Task: estimate the r2SCAN+D3(BJ) result for Sr2SnI6 (space group No. 166).
Answer: enthalpy of formation -1.72 eV/atom

Q: What does MACE-MPA-0 (machine-learned potential) give for Sr3LaSe4 (space group Cmmm)?
A: The enthalpy of formation is -2.02 eV/atom.

Task: estimate the LDA result for Sr2SnSb2 (space group No. 36) (remark: doubtful: it includes the strain energy of another functional's geometry).
Answer: enthalpy of formation -0.78 eV/atom

Q: What does r2SCAN give for Hf2ZrNi4Ge2Si2 (space group No. 71)?
A: The enthalpy of formation is -0.84 eV/atom.